Calculated properties

crystal  space group  system  functional  calculated bandgap [eV]
VW<sub>3</sub>N<sub>4</sub>  Amm2, #38  lattice fixed to that of TaW<sub>3</sub>N<sub>4</sub>  HSE06  0.00
TiVAl<sub>2</sub>  I4/mmm, #139  -  PBEsol  0.00
Ga3AlP2Sb2  P3m1  on the lattice of Ga3AlP2As2  PBEsol  0.00
Sc2In2Ga3N7  R3m  -  revPBE0  2.67